First-principles data

[DFT-r2SCAN] TaAl3 [I4/mmm], D022 structure, in shear on (001) along [110], other stresses relaxed: bond distance r_Ta–Al (bond with the largest elongation, shear strain 0%) = 2.861 Å, bond distance r_Ta–Al (bond with the largest elongation, shear strain 1.4%) = 2.876 Å, bond distance r_Ta–Al (bond with the largest elongation, shear strain 3.5%) = 2.901 Å, bond distance r_Ta–Al (bond with the largest elongation, shear strain 7%) = 2.946 Å, bond distance r_Ta–Al (bond with the largest elongation, shear strain 10.5%) = 2.995 Å, bond distance r_Ta–Al (bond with the largest elongation, shear strain 14%) = 3.049 Å